Simulation summary

With r2SCAN meta-GGA, we obtain for a random alloy of Y5Si2.25Sn0.75 in P63/mcm a volume per atom of 26 A^3/atom.